First-principles data

Compound, Space group, Case, Functional, Remark, Result
Ti2NbN3, I4/mmm, "(001) surface, 19.2 Å film", GGA-PBEsol, -, nearest-neighbor distance averaged over all atoms 2.088 Å; film thickness measured between the outermost atomic centers 17.30 Å; shortest interatomic distance 2.038 Å
hexagonal diamond Si, P63/mmc, "neutral H interstitial, 36-atom cell, from the pure elements", PET-OMat-S (machine-learned potential), -, defect formation energy 1.3 eV
Pt4Si3Ge, Pm, -, GGA-PBE, doubtful: it includes the strain energy of another functional's geometry, ΔE_mix vs. Pnma PtSi and Pnma PtGe 5.534 meV/atom
AgCuIn4, I422, "neutral Ag vacancy, 24-atom cell", GGA-PBEsol, -, DOS within ~0.4 eV of E_F 0.419 states/eV per atom